Calculated properties

InVC₂ (R3m), neutral F interstitial, 28-atom cell, chemical potentials of the pure elements / DFT-PBEsol / defect formation energy: -0.61 eV
Na3OCl (Pm-3m), neutral Cl vacancy, 40-atom cell, from the pure elements / DFT (LDA) / defect formation energy: 4.55 eV
W₅Ge₃ (P6₃/mcm), neutral W vacancy (8-fold site), Ge-rich environment, 32 atoms per supercell / DFT-r2SCAN / defect formation energy: -1.20 eV
HfZrTiN₃ (Imm2), neutral N vacancy (site 1 of 3), 30-atom cell, chemical potentials of the pure elements / DFT-PBE / defect formation energy: 3.00 eV